DFT results

SevenNet-0 (machine-learned potential) gives Cd6HfO8 (space group Fm-3m, no. 225) a lowest Γ-point phonon frequency excluding acoustic modes (imaginary reported as negative) of 51.30 1/cm. r2SCAN+D3(BJ)+SOC predicts that TiMoN2 (space group Amm2, no. 38) has a volume per atom of 10 Å3/atom. r²SCAN predicts that SrAl2S4 (space group I422, no. 97) (+1.6% (110) biaxial strain) has a lowest Γ-point phonon frequency excluding acoustic modes (imaginary reported as negative) of 62.49 1/cm, an average high-frequency dielectric constant of 4.188 and a n∞ (orientational average) of 2.046. SevenNet-l3i5 (machine-learned potential) gives Sr2CaMgO4 (space group I-4m2, no. 119) a volume per atom of 15 Å3/atom.